Simulation summary

| Formula | Space group | System | Method | Remark | Result |
|---|---|---|---|---|---|
| ZrTiPb$_2$ | Pmma | +2% uniaxial strain along [100] | PET-OMat-S (machine-learned potential) | - | strain energy per atom 0.780 meV/atom; uniaxial stress (tension positive) 0.562 GPa |
| Si$_2$GeSn | P3m1 | -1.5% biaxial strain in the (0001) plane | PET-OMat-S (machine-learned potential) | - | strain energy per atom 0.382 meV/atom; average in-plane stress (tensile positive) -0.306 GPa |
| La$_2$ScAlO$_6$ | R$\bar{3}$ | -0.5% uniaxial strain along [1-100] | PET-OMat-S (machine-learned potential) | - | strain energy per atom -1.259 meV/atom; uniaxial stress (tension positive) 0.361 GPa |
| Cu$_2$GaAlO$_4$ | P$\bar{3}$m1 | +2% uniaxial strain along [0001], other dimensions held | PBEsol | - | strain energy per atom 6.445 meV/atom; uniaxial stress (tension positive) 10.08 GPa |
| La2Cl3I3 | Amm2 | +0.75% uniaxial strain along [100] | PBE+D3(BJ) | - | strain energy per atom 0.238 meV/atom; uniaxial stress (tension positive) 0.317 GPa |
| BaAg$_2$TiSe$_4$ | I222 | -1% biaxial strain in the (010) plane | PBEsol | - | strain energy per atom 0.865 meV/atom; average in-plane stress (tensile positive) -0.504 GPa |
| Ba$_2$FeNbO$_6$ (barium iron niobate) | P4/mmm | +2% biaxial strain in the (001) plane, other dimensions held | PET-OMat-S (machine-learned potential) | - | strain energy per atom 11.84 meV/atom; average in-plane stress (tensile positive) 6.413 GPa |
| WMoO$_6$ | P4cc | -1.6% biaxial strain in the (001) plane | LDA | - | strain energy per atom 5.356 meV/atom; average in-plane stress (tensile positive) -4.586 GPa |
| Zn$_5$S$_3$Se$_2$ | Cm | +3% uniaxial strain along [001], other dimensions held | PET-MAD-S 1.6 (machine-learned potential) | - | strain energy per atom 7.047 meV/atom; uniaxial stress (tension positive) 3.600 GPa |
| W$_2$MoSi$_6$ | C2/m | -1% biaxial strain in the (010) plane | MACE-MPA-0 (machine-learned potential) | - | strain energy per atom 5.151 meV/atom; average in-plane stress (tensile positive) -6.148 GPa |
| PbSnSTe | R3m | -1% biaxial strain in the (0001) plane | MACE-MPA-0 (machine-learned potential) | - | strain energy per atom 0.963 meV/atom; average in-plane stress (tensile positive) -0.495 GPa |
| X1-LSO | - | -2.25% biaxial strain in the (001) plane | PBE | doubtful | strain energy per atom 12.17 meV/atom |
| KLaSn2O6 | P4/mmm | +2.4% biaxial strain in the (001) plane | MACE-MPA-0 (machine-learned potential) | - | strain energy per atom 13.23 meV/atom; average in-plane stress (tensile positive) 6.130 GPa |
| WMo$_3$O$_{12}$ | - | free-standing 2D crystal, +2% uniaxial strain in its plane, at right angles to a shortest lattice vector, other dimensions held | PET-OMat-S (machine-learned potential) | - | strain energy per atom 4.128 meV/atom; 2D uniaxial stress σ (positive in tension) 3.675 N/m |
| SiO$_2$ (silica) | P6$_2$22 | +1% biaxial strain in the (0001) plane | non-SCC DFTB (tight binding) | - | strain energy per atom 1.122 meV/atom; average in-plane stress (tensile positive) 1.382 GPa |
| Zr2TiSiO8 | Cmmm | -3% uniaxial strain along [100] | MACE-MPA-0 (machine-learned potential) | - | strain energy per atom 10.07 meV/atom; uniaxial stress (tension positive) -9.581 GPa |